Calculated properties

DFT (LDA) run on Bi2O2ClBr, nanosheet, +1% in-plane biaxial strain finished: lowest optical phonon at the zone centre (negative if imaginary) = 61.38 cm⁻¹
DD-RSH-CAM run on Si2CN4 (Aea2), uniaxial [010] strain of -0.5% finished: theoretical band gap = 7.41 eV
DFT (r2SCAN) run on Hf2NbGa (Cmcm), on the lattice of Hf2NbAl finished: mean distance to the nearest neighbour = 2.877 Å, mean distance from the Ga site to its 12 nearest neighbours = 3.022 Å
SevenNet-l3i5 (machine-learned potential) run on PtLa2As2 (P6_3/mmc) finished: energy of formation = -1.40 eV/atom